Calculated properties

PET-OMat-S (machine-learned potential) predicts that Co₄AgAuZn₂ [P2/m] (1 + 1 superlattice) has a volume of 13 Å³ per atom.